According to PBEsol, HfPd2O6 in P-31m (remark: without LO-TO splitting) has a highest Γ-point phonon frequency of 731 cm^-1.
According to LDA, ordered Sc0.6Ga0.4N in I-4m2 has a calculated minimum vertical band gap of 2.002 eV.
At the MEAM (force field) level, NiV in Pm-3m shows an average volume per atom of 13.0 Å³/atom.
According to r²SCAN, CuO3Y in R-3c (+0.8% equibiaxial strain in (0001)) has a lattice strain perpendicular to the (0001) planes of -0.743 %.